DFT-r2SCAN run on Ba4Bi3F17 (space group P1) finished: electron occupation of the 5p subshell per barium atom = 5.9, occupied Ba 5p band center relative to the valence band maximum = -9.41 eV, electron occupation of the 6s subshell per bismuth atom = 1.9, occupied Bi 6s band center relative to the valence band maximum = -6.99 eV, electron occupation of the 6p subshell per bismuth atom = 1.0, occupied Bi 6p band center relative to the valence band maximum = -3.88 eV
DFT-r2SCAN run on Rh3PdGe4 (space group Pm) finished: electron occupation of the 4d subshell per rhodium atom = 8.4, E_F-referenced center of mass of the occupied Rh 4d partial DOS = -2.79 eV, electron occupation of the 4d subshell per palladium atom = 9.2, E_F-referenced center of mass of the occupied Pd 4d partial DOS = -3.71 eV, electron occupation of the 4s subshell per germanium atom = 1.4, E_F-referenced center of mass of the occupied Ge 4s partial DOS = -8.97 eV
DFT-r2SCAN run on Sc2InSe (space group R3m) finished: electron occupation of the 4p subshell per selenium atom = 4.7, E_F-referenced center of mass of the occupied Se 4p partial DOS = -4.99 eV
DFT-r2SCAN run on Zn3(PO4)2 (zinc orthophosphate) (space group P2_1/c) finished: electron occupation of the 3d subshell per zinc atom = 10, occupied Zn 3d band center relative to the valence band maximum = -4.47 eV, electron occupation of the 3p subshell per phosphorus atom = 1.0, occupied P 3p band center relative to the valence band maximum = -5.64 eV, electron occupation of the 2p subshell per oxygen atom = 5.2, occupied O 2p band center relative to the valence band maximum = -3.45 eV
r2SCAN+rVV10 run on NaIn4I5 (space group I4/m) finished: electron occupation of the 5s subshell per indium atom = 1.9, occupied In 5s band center relative to the valence band maximum = -3.17 eV, electron occupation of the 5p subshell per indium atom = 1.0, electron occupation of the 5p subshell per iodine atom = 5.3, occupied I 5p band center relative to the valence band maximum = -2.58 eV
r2SCAN+rVV10 run on C3H5NS2 (space group P-1) finished: electron occupation of the 3p subshell per sulfur atom = 4.1, occupied S 3p band center relative to the valence band maximum = -2.33 eV
r2SCAN+rVV10 run on Cs8AuI4Cl3 (space group R-3m) finished: electron occupation of the 5p subshell per cesium atom = 6.0, occupied Cs 5p band center relative to the valence band maximum = -7.28 eV, electron occupation of the 5d subshell per gold atom = 10, occupied Au 5d band center relative to the valence band maximum = -1.15 eV, electron occupation of the 5p subshell per iodine atom = 5.7, occupied I 5p band center relative to the valence band maximum = -0.75 eV
DFT-r2SCAN run on Sr3In3Sn (space group C2/m) finished: electron occupation of the 5p subshell per tin atom = 3.1, E_F-referenced center of mass of the occupied Sn 5p partial DOS = -2.73 eV
DFT-r2SCAN run on CaRuIrP2 (space group P3_221) finished: electron occupation of the 4d subshell per ruthenium atom = 7.5, E_F-referenced center of mass of the occupied Ru 4d partial DOS = -2.68 eV, electron occupation of the 5d subshell per iridium atom = 8.1, E_F-referenced center of mass of the occupied Ir 5d partial DOS = -3.74 eV, electron occupation of the 3p subshell per phosphorus atom = 3.7, E_F-referenced center of mass of the occupied P 3p partial DOS = -4.70 eV
DFT-r2SCAN run on SrPd4SnAs2 (space group P4/mmm) finished: electron occupation of the 4d subshell per palladium atom = 9.3, E_F-referenced center of mass of the occupied Pd 4d partial DOS = -3.20 eV, electron occupation of the 5s subshell per tin atom = 1.4, E_F-referenced center of mass of the occupied Sn 5s partial DOS = -7.98 eV, electron occupation of the 5p subshell per tin atom = 2.6, E_F-referenced center of mass of the occupied Sn 5p partial DOS = -3.65 eV
DFT-r2SCAN run on Ni2Cu3Ga (space group Cmcm) finished: electron occupation of the 4p subshell per gallium atom = 2.7, E_F-referenced center of mass of the occupied Ga 4p partial DOS = -4.50 eV
r2SCAN+U run on MnTiO4 (space group Cccm) finished: electron occupation of the 3d subshell per manganese atom = 4.8, occupied Mn 3d band center relative to the valence band maximum = -4.03 eV, electron occupation of the 3d subshell per titanium atom = 1.8, occupied Ti 3d band center relative to the valence band maximum = -3.70 eV, electron occupation of the 2p subshell per oxygen atom = 4.9, occupied O 2p band center relative to the valence band maximum = -2.95 eV
DFT-r2SCAN run on Sr2Ag3In4Al (space group P-4m2) finished: electron occupation of the 3p subshell per aluminum atom = 2.3, E_F-referenced center of mass of the occupied Al 3p partial DOS = -2.92 eV
DFT-r2SCAN run on Ca3PbH2 (space group Cmcm) finished: electron occupation of the 6s subshell per lead atom = 1.8, occupied Pb 6s band center relative to the valence band maximum = -7.88 eV, electron occupation of the 6p subshell per lead atom = 4.5, occupied Pb 6p band center relative to the valence band maximum = -0.97 eV, electron occupation of the 1s subshell per hydrogen atom = 1.7, occupied H 1s band center relative to the valence band maximum = -4.22 eV
DFT-r2SCAN run on Ag2CrF8 (space group P-1) finished: electron occupation of the 4d subshell per silver atom = 9.4, occupied Ag 4d band center relative to the valence band maximum = -2.43 eV, electron occupation of the 3d subshell per chromium atom = 3.7, occupied Cr 3d band center relative to the valence band maximum = -3.69 eV, electron occupation of the 2p subshell per fluorine atom = 5.5, occupied F 2p band center relative to the valence band maximum = -3.59 eV
DFT-r2SCAN run on SrY2Mg9 (space group R-3m) finished: electron occupation of the 4d subshell per yttrium atom = 2.4, E_F-referenced center of mass of the occupied Y 4d partial DOS = -1.03 eV
r2SCAN+U run on MnBO3 (space group P-1) finished: electron occupation of the 3d subshell per manganese atom = 4.9, occupied Mn 3d band center relative to the valence band maximum = -4.15 eV, electron occupation of the 2p subshell per boron atom = 1.0, occupied B 2p band center relative to the valence band maximum = -6.20 eV, electron occupation of the 2p subshell per oxygen atom = 5.0, occupied O 2p band center relative to the valence band maximum = -4.59 eV
DFT-r2SCAN run on La2Pd3SnGe4 (space group P-4m2) finished: electron occupation of the 4p subshell per germanium atom = 2.8, E_F-referenced center of mass of the occupied Ge 4p partial DOS = -3.33 eV
DFT-r2SCAN run on Sc2IrPt (space group Fm-3m) finished: electron occupation of the 3d subshell per scandium atom = 1.8, E_F-referenced center of mass of the occupied Sc 3d partial DOS = -3.16 eV, electron occupation of the 5d subshell per iridium atom = 8.1, E_F-referenced center of mass of the occupied Ir 5d partial DOS = -2.99 eV, electron occupation of the 5d subshell per platinum atom = 9.0, E_F-referenced center of mass of the occupied Pt 5d partial DOS = -4.02 eV
DFT-r2SCAN run on YFe3Ge2 (space group C2/m) finished: electron occupation of the 4p subshell per germanium atom = 3.2, E_F-referenced center of mass of the occupied Ge 4p partial DOS = -3.53 eV
r2SCAN+rVV10 run on Rb3Ac2PuTe6 (space group C2/m) finished: electron occupation of the 5f subshell per plutonium atom = 5.3, occupied Pu 5f band center relative to the valence band maximum = -0.62 eV, electron occupation of the 5s subshell per tellurium atom = 1.7, occupied Te 5s band center relative to the valence band maximum = -9.87 eV, electron occupation of the 5p subshell per tellurium atom = 4.7, occupied Te 5p band center relative to the valence band maximum = -1.53 eV
r2SCAN+rVV10 run on BaEuMgAs2 (space group Cmc2_1) finished: electron occupation of the 5p subshell per barium atom = 6.0, E_F-referenced center of mass of the occupied Ba 5p partial DOS = -14.36 eV, electron occupation of the 5d subshell per europium atom = 1.7, electron occupation of the 4f subshell per europium atom = 6.9, E_F-referenced center of mass of the occupied Eu 4f partial DOS = -0.23 eV, electron occupation of the 4s subshell per arsenic atom = 1.6
r2SCAN+rVV10 run on RbBaDyBr6 (space group P-31c) finished: electron occupation of the 4p subshell per rubidium atom = 6.0, occupied Rb 4p band center relative to the valence band maximum = -8.88 eV, electron occupation of the 5p subshell per barium atom = 6.0, occupied Ba 5p band center relative to the valence band maximum = -11.05 eV, electron occupation of the 5d subshell per dysprosium atom = 1.7, electron occupation of the 4p subshell per bromine atom = 5.6
r2SCAN+U run on LaCoTeO6 (space group P312) finished: electron occupation of the 5d subshell per lanthanum atom = 1.0, occupied La 5d band center relative to the valence band maximum = -3.20 eV, electron occupation of the 4f subshell per lanthanum atom = 0.2, occupied La 4f band center relative to the valence band maximum = -2.03 eV, electron occupation of the 3d subshell per cobalt atom = 7.1, occupied Co 3d band center relative to the valence band maximum = -1.83 eV